When the (10-10) face of Re2Lu (P63/mmc) (13.8 Å thin film) is calculated with PBEsol, the specific surface energy is 2.6 J/m2.
When Mo2NbSSe5 (Cm) is calculated with r2SCAN+D3(BJ), the average layer-to-layer distance is 6.322 Å.
When PtSn2TiS8 (P2/m) is calculated with r2SCAN+D3(BJ), the electronic DOS in a window of about ±0.4 eV centered on the Fermi energy is 0.159 states/eV per atom.
When a Pd dopant on a Ti site in 1T-TiS2 (P-3m1) (1 in every 9 substituted) is calculated with LDA, the theoretical HOMO-LUMO energy gap ΔEHL is 0.000 eV.